DFT results

compound	symmetry	case	theory	remark	substitution energy [eV]
TiPt4Ni3Si8	Pm	Au substituting for Pt (site 2 of 4), 1 in 8	DFT (LDA)	doubtful: it includes the strain energy of another functional's geometry	1.57